Computed values

- cubic MnRbF<sub>3</sub>, -4.5% biaxial (001) strain at constant perpendicular cell length: PBE+U net moment 0.0 μB per atom
- ordered LiTa<sub>0.5</sub>Nb<sub>0.5</sub>O<sub>3</sub> in R3, -1% equibiaxial strain in (0001): GLLB-SC hole mass (harmonic mean over directions) 2.236 m_e
- SnGe2Si3N8 in Pm, +1% uniaxial strain along [010]: DFT (PBEsol) theoretical band gap 2.3 eV
- PdCoFe<sub>2</sub> in P4/mmm: PET-OMat-S (machine-learned potential) elastic constant C44 106.7 GPa, Poisson's ratio (Hill average) 0.331, longitudinal speed of sound in a polycrystal 4.939 km/s, transverse speed of sound in a polycrystal 2.482 km/s, elastic Debye temperature 355.3 K
- ordered W<sub>0.25</sub>Mo<sub>0.75</sub>O<sub>3</sub> in Pm, strained +3.6% in shear between [100] and [001]: DFT (PBE) mean electron mass 0.89 electron masses
- CeSrO<sub>3</sub> in P3m1, +2.4% equibiaxial strain in (0001): DFT (PBE) strain normal to the (0001) plane -2.573 %
- ordered In<sub>0.5</sub>Ga<sub>0.5</sub>S in P6<sub>3</sub>mc: PET-OMAD-S+D3(BJ) (machine-learned potential) (remark: without LO-TO splitting) top optical phonon 335 cm⁻¹
- ordered Zr<sub>0.25</sub>Ti<sub>0.75</sub>Si in Cmc2<sub>1</sub>: PBEsol+SOC density of states within about 0.4 eV of the Fermi level 0.402 states/eV per atom